When Sr6GaN5 in P63/mcm is calculated with r²SCAN, the hole Fröhlich coupling constant is 3.1 and the Fröhlich α for electrons is 1.1.

We ran r²SCAN on cinnabar (mercury sulfide) and found that its hole Fröhlich coupling constant is 2.4 and its Fröhlich α for electrons is 1.6.

When Sr2ZnSbN in P21/m is calculated with r²SCAN, the hole Fröhlich coupling constant is 0.80 and the Fröhlich α for electrons is 1.1.

We ran r²SCAN on Si2SeS3 in Cm and found that its hole Fröhlich coupling constant is 0.90 and its Fröhlich α for electrons is 0.68.